Computed values

Calculations on NiRh3 (space group I4/mmm) with GGA-PBEsol yield a shear modulus of 139 GPa and a Young's modulus of 356 GPa.
Calculations on ZnAl4As4Se (space group R3m) with HSE yield a theoretical band gap of 2.12 eV.
With r²SCAN, we obtain for U2Pt3Al (space group C2/m) a bulk modulus of 133 GPa.
With r2SCAN+rVV10, we obtain for PrIrCl (space group P-3m1) an energy of formation of -1.58 eV per atom.